At the WC level, Al substituting for Ca in CaCdF4 [No. 166] (1 in 4) (remark: doubtful: it includes the strain energy of another functional's geometry) shows a substitution energy of 3.93 eV.
At the r2SCAN+D3(BJ) level, a neutral Se vacancy (site 4 of 5) in Hf3SSe5 [No. 156] (36-atom cell) (remark: doubtful: the moment doesn't fit the electron count, so bands are partly filled on this k-mesh) shows a computed widest gap near the Fermi level of 0.207 eV and a computed gap between filled and empty levels of 0.000 eV.
According to PET-OMat-S (machine-learned potential), Mg3Se2S [No. 36] has a volume of 25.6 Å³ per atom.
At the PBEsol level, the (110) face of TaNbTc2 [No. 225] (6.8 Å film) (remark: doubtful) shows a density of states within about 0.2 eV of the Fermi level of 0.860 states/eV per atom.
At the r²SCAN level, S substituting for P (site 3 of 4) in Ga3Al2NP4 [No. 160] (6.25% S) (remark: doubtful) shows a net spin moment of the cell of 0.355 μB and a largest spin moment on one atom of 0.028 μB.
At the PBEsol level, Al substituting for Co in RuCo2NiSi8 [No. 123] (1 in 4) shows a substitution energy of 2.24 eV.
At the PBEsol level, InGa2As3 [Cmc21] shows a volume of 24.4 Å³ per atom.
At the LDA level, Si substituting for Ge (next to 1 Al, 4 In and 4 Mn) in InMn2AlGe2 [No. 99] (25% Si) shows a density of states within about 0.4 eV of the Fermi level of 0.646 states/eV per atom, a spin polarisation near the Fermi level of -34.91 %, a net spin moment of the cell of 6.873 μB and a largest spin moment on one atom of 1.723 μB.